Simulation summary

Task: estimate the r²SCAN result for Si: silicon with 3 N added, in charge state +1, structure e79817.
Answer: energy referenced to the starting point -4.27 eV